potassium chromium sulfide K3Cr11S18 [C2/m], T/K = 300 | DFT (r2SCAN) | v_median of heat carriers along the axis of largest κ 2.1 km s⁻¹ | median heat-carrier lifetime in the most thermally conductive direction 5.4 ps
NOSe2Tb3 [C2/m], T/K = 600 | DFT (r2SCAN) | v_median of heat carriers along the axis of largest κ 1.4 km s⁻¹ | median heat-carrier lifetime in the most thermally conductive direction 4.9 ps
Na2NiO2 [Cmc21], at 600 K | r2SCAN+U | median group speed of heat-carrying modes in the direction of poorest heat conduction 2.3 km s⁻¹ | κ-weighted median phonon lifetime for transport along the least conductive direction 1.4 ps
scandium selenide Sc2Se3 [R-3m], T/K = 600 | r2SCAN+rVV10 | v_median of heat carriers along the axis of largest κ 1.9 km s⁻¹ | median heat-carrier lifetime in the most thermally conductive direction 5.5 ps
BCa2ClN2 [Pnma], T/K = 300 | DFT (r2SCAN) | median group speed of heat-carrying modes in the direction of poorest heat conduction 2.1 km s⁻¹ | κ-weighted median phonon lifetime for transport along the least conductive direction 7.1 ps
gallium selenide GaSe2 [P1], T/K = 600 | r2SCAN+rVV10 | median group speed of heat-carrying modes in the direction of poorest heat conduction 1.2 km s⁻¹ | κ-weighted median phonon lifetime for transport along the least conductive direction 8.7 ps
Bi2IO4Pr [P4/mmm], T/K = 600 | DFT (r2SCAN) | median group speed of heat-carrying modes in the direction of poorest heat conduction 1.7 km s⁻¹ | κ-weighted median phonon lifetime for transport along the least conductive direction 14 ps
CuMgO2 [I41/amd], at 600 K | DFT (r2SCAN) | v_median of heat carriers along the axis of largest κ 3.8 km s⁻¹ | median heat-carrier lifetime in the most thermally conductive direction 5.6 ps
CaCu(SeO3)2 [C2/c], at 600 K | DFT (r2SCAN) | v_median of heat carriers along the axis of largest κ 1.9 km s⁻¹ | median heat-carrier lifetime in the most thermally conductive direction 1.9 ps
O5Te2Ti2Y2 [I4/mmm], T/K = 300 | r2SCAN+rVV10 | median group speed of heat-carrying modes in the direction of poorest heat conduction 2.1 km s⁻¹ | κ-weighted median phonon lifetime for transport along the least conductive direction 180 ps
barium magnesium gallium arsenide Ba2MgGa2As4 [C2/m], T/K = 300 | r2SCAN+rVV10 | v_median of heat carriers along the axis of largest κ 1.5 km s⁻¹ | median heat-carrier lifetime in the most thermally conductive direction 4.7 ps
GeSSe [Pmm2], T/K = 600 | r2SCAN+rVV10 | v_median of heat carriers along the axis of largest κ 3.8 km s⁻¹ | median heat-carrier lifetime in the most thermally conductive direction 4.6 ps